{"compound": "Si₀.₅Ge₀.₅(100) terminated with OH on the Si atom and H on the Ge atom of every dimer, on alternate sides of the row", "system": "reaction O-[C3H9Si]* + MoO2Cl2 → O-MoOCl2(O[C3H9Si])* at a full inhibitor layer of (dimethylamino)trimethylsilane (bound by SiMe3(NMe2) + H* → SiC3H9* + C2H7N; 3.3 per nm²), less one molecule per cell,, 1.22 nm² supercell, gas pressure 10 Pa", "method": "transition-state theory on HSE06-D3(BJ)//r²SCAN+rVV10", "remark": "not checked against measurements; one random arrangement of the alloy; with estimated vibrations", "log10 of the rate constant of the reaction from the adsorbed state in s⁻¹ (400 °C)": -1.3}
{"compound": "clean a-Al₂O₃ surface", "system": "reaction Ru(tmm)(CO)3 → RuC7H6O3* (in which its C bonds to the surface's O; Ru(tmm)(CO)3 = tricarbonyl(trimethylenemethane)ruthenium), 1.11 nm² supercell, gas pressure 10 Pa", "method": "transition-state theory on HSE06-D3(BJ)//r²SCAN+rVV10", "remark": "r2SCAN+rVV10 missed its lab check on sticking probabilities; one patch of a glass that a learned potential made; the adsorbed molecule has a nearly broken bond; with estimated vibrations", "log10 of the rate constant of the reaction from the adsorbed state in s⁻¹ (250 °C)": 6.3}
{"compound": "Rh(111) (clean surface)", "system": "reaction Hf(NMe2)4 → Hf(NMe2)3* + NMe2* (Hf(NMe2)4 = tetrakis(dimethylamido)hafnium), 0.99 nm² supercell, gas pressure 10 Pa", "method": "transition-state theory on rev-vdW-DF2//r²SCAN+rVV10", "remark": "this method missed its lab check on sticking probabilities; crowded by its periodic images; its electronic state is in doubt; r2SCAN+rVV10's magnetism here may be an artefact; with estimated vibrations", "log10 of the rate constant of the reaction from the adsorbed state in s⁻¹ (250 °C)": 6.0}
{"compound": "Ru(0001) (clean surface)", "system": "reaction [C3H3N2]* + Ru(tmm)(CO)3 → [C3H3N2]Ru(tmm)(CO)2* + CO (Ru(tmm)(CO)3 = tricarbonyl(trimethylenemethane)ruthenium) at a full inhibitor layer of imidazole (bound by imidazole → C3H3N2* + ½ H2; 4.4 per nm²), less one molecule per cell,, 1.57 nm² supercell, gas pressure 10 Pa", "method": "transition-state theory on rev-vdW-DF2//r²SCAN+rVV10", "remark": "not checked against measurements; from a constrained structure, not a true saddle; other bonds change too; the top may be a constrained point on the way into the layer; with estimated vibrations", "log10 of the rate constant of the reaction from the adsorbed state in s⁻¹ (250 °C)": -3.6}
{"compound": "Co(0001) (clean surface)", "system": "reaction Ru(EtCp)2 → Ru(EtCp)* + EtCp* (Ru(EtCp)2 = bis(ethylcyclopentadienyl)ruthenium) at a full inhibitor layer of trimethoxy(propyl)silane (bound by Si(nPr)(OMe)3 → SiC6H15O3* + ½ H2; 1.4 per nm²), 1.47 nm² supercell, gas pressure 10 Pa", "method": "transition-state theory on r²SCAN+rVV10", "remark": "not checked against measurements; from a constrained structure, not a true saddle; with estimated vibrations", "log10 of the rate constant of the reaction from the adsorbed state in s⁻¹ (250 °C)": 4.2}
{"compound": "a-SiO₂ slab with 4.1 surface OH per nm²", "system": "reaction O-[C10H23Si]* + HfCl4 → O-HfCl3* + [C10H23Si]Cl at a full inhibitor layer of (dimethylamino)dimethyl(octyl)silane (bound by SiMe2(nOct)(NMe2) + H* → SiC10H23* + C2H7N; 2.8 per nm²), less one molecule per cell,, 1.45 nm² supercell, gas pressure 10 Pa", "method": "transition-state theory on rev-vdW-DF2//r²SCAN+rVV10", "remark": "not checked against measurements; an unconfirmed saddle; one patch of a glass that a learned potential made; the reference layer relaxed to a lower form; the slab has a lower form; with estimated vibrations", "log10 of the rate constant of the reaction from the adsorbed state in s⁻¹ (250 °C)": -7.2}
{"compound": "a-HfO₂ slab with 6.7 surface OH per nm²", "system": "reaction HfCl4 → HfCl3* + Cl* at a full inhibitor layer of benzoic acid (bound by PhCOOH + OH* → C7H5O2* + H2O; 5.0 per nm²), less one molecule per cell,, 1.19 nm² supercell, gas pressure 10 Pa", "method": "transition-state theory on ωB97M-V//r²SCAN+rVV10", "remark": "not checked against measurements; from a constrained structure, not a true saddle; one patch of a glass that a learned potential made; the top may be a constrained point on the way into the layer; with estimated vibrations", "log10 of the rate constant of the reaction from the adsorbed state in s⁻¹ (250 °C)": 7.1}
{"compound": "Cu(111) (clean surface)", "system": "reaction [C4H7O2]* + HfCp(NMe2)3 → NMe2* + [C4H7O2]Hf(C5H5)(NMe2)2* (HfCp(NMe2)3 = (cyclopentadienyl)tris(dimethylamido)hafnium) at a full inhibitor layer of butanoic acid (bound by nPrCOOH → C4H7O2* + ½ H2; 6.1 per nm²), 1.48 nm² supercell, gas pressure 10 Pa", "method": "transition-state theory on optB88-vdW//r²SCAN+rVV10", "remark": "not checked against measurements; a surface atom is drawn up, over an unknown barrier; from a constrained structure, not a true saddle; with estimated vibrations", "log10 of the rate constant of the reaction from the adsorbed state in s⁻¹ (250 °C)": -41.1}
{"compound": "Pt(111) (clean surface)", "system": "reaction [C5H4N]* + Ru(tmm)(CO)3 → [C5H4N]Ru(tmm)(CO)2* + CO (Ru(tmm)(CO)3 = tricarbonyl(trimethylenemethane)ruthenium) at a full inhibitor layer of pyridine (bound by pyridine → C5H4N* + ½ H2; 4.2 per nm²), less one molecule per cell,, 1.67 nm² supercell, gas pressure 10 Pa", "method": "transition-state theory on rev-vdW-DF2//r²SCAN+rVV10", "remark": "not checked against measurements; from a constrained structure, not a true saddle; with estimated vibrations", "log10 of the rate constant of the reaction from the adsorbed state in s⁻¹ (250 °C)": -24.6}
{"compound": "Ir(111) (clean surface)", "system": "reaction HfCp(NMe2)3 → Hf(NMe2)3* + C5H5* (HfCp(NMe2)3 = (cyclopentadienyl)tris(dimethylamido)hafnium), 1.02 nm² supercell, gas pressure 10 Pa", "method": "transition-state theory on optB88-vdW//r²SCAN+rVV10", "remark": "r2SCAN+rVV10 missed its lab check on sticking probabilities; crowded by its periodic images; the adsorbed molecule has a nearly broken bond; with estimated vibrations", "log10 of the rate constant of the reaction from the adsorbed state in s⁻¹ (250 °C)": -1.8}
{"compound": "W(110) (clean surface)", "system": "reaction Hf(MeCp)2Me2 → Hf(MeCp)Me2* + MeCp* (Hf(MeCp)2Me2 = dimethylbis(methylcyclopentadienyl)hafnium) at a full inhibitor layer of bis(dimethylamino)dimethylsilane (bound by SiMe2(NMe2)2 → SiC4H12N* + C2H6N*; 1.3 per nm²), 1.48 nm² supercell, gas pressure 10 Pa", "method": "transition-state theory on optB88-vdW//r²SCAN+rVV10", "remark": "not checked against measurements; from a constrained structure, not a true saddle; the inhibitors move aside, over an unknown barrier; with estimated vibrations", "log10 of the rate constant of the reaction from the adsorbed state in s⁻¹ (250 °C)": -35.1}
{"compound": "amorphous WO3 with 4.1 OH per nm² (a model of tungsten's native oxide)", "system": "reaction O-[C6H11]* + HfCl4 → O-HfCl3* + [C6H11]Cl at a full inhibitor layer of 3-hexyne (bound by hexyne + H* → C6H11*; 2.7 per nm²), less one molecule per cell,, 1.46 nm² cell, gas at 10 Pa", "method": "transition-state theory on optB88-vdW//r²SCAN+rVV10", "remark": "not checked against measurements; from a constrained structure, not a true saddle; its electronic state is in doubt; one patch of a glass that a learned potential made; other bonds change too; with estimated vibrations", "log10 of the rate constant of the reaction from the adsorbed state in s⁻¹ (250 °C)": -13.3}
{"compound": "bare TiN(100) slab", "system": "reaction CCTBA → Co2(CO)5(C6H10)* + CO* (CCTBA = dicobalt hexacarbonyl tert-butylacetylene) at a full inhibitor layer of butanethiol (bound by BuSH → C4H9S* + ½ H2; 5.6 per nm²), 1.78 nm² supercell, gas pressure 10 Pa", "method": "transition-state theory on optB88-vdW//r²SCAN+rVV10", "remark": "not checked against measurements; from a constrained structure, not a true saddle; its electronic state is in doubt; the reference layer relaxed to a lower form; with estimated vibrations", "log10 of the rate constant of the reaction from the adsorbed state in s⁻¹ (250 °C)": -51.0}
{"compound": "OH-covered wurtzite CoO(0001) (5.7 bridging OH/nm²) as a model for the native oxide on Co", "system": "reaction Mo(C6H6)2 → C12H11Mo* + H* (by C-H scission), 1.40 nm² supercell, gas pressure 10 Pa", "method": "transition-state theory on optB88-vdW//r²SCAN+rVV10", "remark": "r2SCAN+rVV10 missed its lab check on sticking probabilities; a lower path may exist; this method nearly closes the oxide's gap; with estimated vibrations", "log10 of the rate constant of the reaction from the adsorbed state in s⁻¹ (250 °C)": -1.8}
{"compound": "hydroxylated monoclinic ZrO2(-111), with 4.5 bridging OH per nm², carrying the product of O-H* + Ru(dmpd)2 → O-Ru(dmpd)* + Hdmpd", "system": "reaction Ru(dmpd)* + H2 → RuH* + Hdmpd, 1.33 nm² supercell, gas pressure 10 Pa", "method": "transition-state theory on optB88-vdW//r²SCAN+rVV10", "remark": "not checked against measurements; includes a rearrangement of the surface; the precursor's own reaction is doubtful; with estimated vibrations", "log10 of the rate constant of the reaction from the adsorbed state in s⁻¹ (250 °C)": 7.0}
{"compound": "Mo(110) + (2×1)-O(3-fold hollow) at θ = 1/2", "system": "reaction Ru(tmm)(CO)3 → RuC6H6O2* + CO* (Ru(tmm)(CO)3 = tricarbonyl(trimethylenemethane)ruthenium) at a full inhibitor layer of (dimethylamino)trimethylsilane (bound by SiMe3(NMe2) → SiC3H9* + C2H6N*; 1.1 per nm²), less one molecule per cell,, 1.82 nm² supercell, gas pressure 10 Pa", "method": "transition-state theory on optB88-vdW//r²SCAN+rVV10", "remark": "not checked against measurements; from a constrained structure, not a true saddle; with estimated vibrations", "log10 of the rate constant of the reaction from the adsorbed state in s⁻¹ (250 °C)": 10.8}
{"compound": "Si(100)-2×1:H, with a single H on every dimer atom", "system": "reaction MoO2Cl2 → MoOCl2* + O*, 1.18 nm² supercell, gas pressure 10 Pa", "method": "transition-state theory on rev-vdW-DF2//r²SCAN+rVV10", "remark": "this method missed its lab check on sticking probabilities; a lower, reacted state exists; a spin crossing wasn't calculated; a structure isn't fully relaxed; the path was followed in a higher electronic state; with estimated vibrations", "log10 of the rate constant of the reaction from the adsorbed state in s⁻¹ (250 °C)": 2.1}
{"compound": "amorphous Si3N4 with 4.3 NH2 and 4.3 NH per nm²", "system": "reaction N-[C6H12BO2]* + HfCl4 → N-HfCl3* + [C6H12BO2]Cl at a full inhibitor layer of pinacolborane (bound by HBpin + H* → BC6H12O2* + H2; 1.7 per nm²), 1.16 nm² cell, gas at 10 Pa", "method": "transition-state theory on optB88-vdW//r²SCAN+rVV10", "remark": "not checked against measurements; an unconfirmed saddle; its edge-sharing tetrahedra may be unusually reactive; one patch of a glass that a learned potential made; the slab has a lower form; with estimated vibrations", "log10 of the rate constant of the reaction from the adsorbed state in s⁻¹ (250 °C)": -3.6}
{"compound": "bare TiC(100) slab", "system": "reaction Ru(EtCp)2 → Ru(EtCp)* + EtCp* (Ru(EtCp)2 = bis(ethylcyclopentadienyl)ruthenium), 1.21 nm² supercell, gas pressure 10 Pa", "method": "transition-state theory on rev-vdW-DF2//r²SCAN+rVV10", "remark": "this method missed its lab check on sticking probabilities; a structure isn't fully relaxed; crowded by its periodic images; with estimated vibrations", "log10 of the rate constant of the reaction from the adsorbed state in s⁻¹ (250 °C)": -7.1}